Computed values

Within transition-state theory on HSE06-D3(BJ)//r²SCAN+rVV10, the reaction [C4H9O3P]H* + Hf(MeCp)2Me(OMe) → [C4H9O3P]Hf(MeCp)2(OMe)* + CH4 (Hf(MeCp)2Me(OMe) = methoxo(methyl)bis(methylcyclopentadienyl)hafnium) at a full inhibitor layer of butylphosphonic acid (bound by BuPO3H2 + OH* → PC4H10O3* + H2O; 3.4 per nm²), less one molecule per cell, on amorphous SiO2 with 4.1 OH/nm² (1.45 nm² cell, gas at 10 Pa) (remark: not checked against measurements; from a constrained structure, not a true saddle; one patch of a glass that a learned potential made; the slab has a lower form; the true top may be higher; with estimated vibrations) is found to have a log10 of the net rate per site in s⁻¹, ignoring competing reactions (150 °C) of -1.8, a log10 of the net rate per site in s⁻¹, ignoring competing reactions (250 °C) of -2.2 and a log10 of the net rate per site in s⁻¹, ignoring competing reactions (350 °C) of -2.4.

The reaction O-H* + Ru(acac)3 → O-Ru(acac)2* + Hacac (Ru(acac)3 = tris(acetylacetonato)ruthenium) on β-Si3N4(0001) with 6.0 OH/nm² and 6.0 NH/nm² (1.50 nm² cell, gas at 10 Pa) was studied in transition-state theory on rev-vdW-DF2//r²SCAN+rVV10 (remark: this method missed its lab check on sticking probabilities; a lower, reacted state exists; the saddle covers only part of the step; the slab has a lower form), where its log10 of the net rate per site in s⁻¹, ignoring competing reactions (150 °C) equals -8.7, its log10 of the net rate per site in s⁻¹, ignoring competing reactions (250 °C) equals -7.8, its log10 of the net rate per site in s⁻¹, ignoring competing reactions (350 °C) equals -7.2 and its log10 of the net rate per site in s⁻¹, ignoring competing reactions (450 °C) equals -6.7.